Calculated properties

zinc-blende GaAs (F-43m), Ga on As's site next to S on As's site, charge +1, spin 1, about Cs symmetry, nucleus: As with 4 Ga at 2.45 to 2.47 Å, 4.02 Å from the atom with the most spin, mean of 2 alike | PBEsol on HSE06 geometries (remark: the ground state is unsure) | quadrupole coupling eQVzz/h of ⁷⁵As: 14.3 MHz | net spin on the atom (in its Voronoi cell): 0.063 electrons